[PBEsol] BaS2 (barium disulfide) (I4/mmm): lowest zone-center optical phonon frequency (negative if imaginary) = 45.14 1/cm
[AM05] Ga3BN2P2 (P-4m2): formation enthalpy = -0.3 eV per atom
[OFR2] ScMg2Sb (P4/mmm): formation enthalpy = -0.4 eV per atom
[PBEsol] V2NbSi2 (P4/mbm): DOS near E_F (about ±0.2 eV) = 0.859 states/eV per atom
[vdW-DF2] UNI (P4/nmm) (remark: doubtful): DOS near E_F (about ±0.2 eV) = 1.161 states/eV per atom, spin polarization near the Fermi level = 100 %
[r2SCAN] HfFe4Pd (F-43m): net magnetization = 1.6 Bohr magnetons per atom
[HSE12] GeSi8C (R3m): calculated bandgap energy = 0.0 eV
[Stillinger-Weber (force field)] CdHg4SeTe4 (R3m), +4.5% biaxial strain in the (11-20) plane: lowest zone-center optical phonon frequency (negative if imaginary) = 22.73 1/cm
[HSE06] GeO (germanium monoxide) (P2_13): theoretical density = 5.106 g/cm³, average nearest-neighbor distance = 1.963 angstrom, lattice parameter along the a axis = 4.867 angstrom, mean interatomic distance between germanium and its 3 nearest neighbouring atoms = 1.963 angstrom
[HSE06] LiSnN (P6_3mc): calculated bandgap energy = 1.4 eV
[PBEsol] YSi (yttrium monosilicide) (Cmcm), in the unit cell of LuSi: DOS near E_F (about ±0.2 eV) = 0.532 states/eV per atom, average Fermi velocity = 4.154 10⁵ m/s
[r2SCAN-L] Ti3Si (Pm-3n): calculated bandgap energy = 0.0 eV